When FeRh5Al6 in P-3m1 is calculated with r²SCAN, the energy of formation is -1.0 eV/atom.
When Zn2GeS4 in I-42m, no. 121 is calculated with the Wannier-Mott model (on r2SCAN's masses and permittivity) (remark: by the Wannier-Mott model), the binding energy of the lowest singlet exciton on G0W0's levels is 0.0951 eV.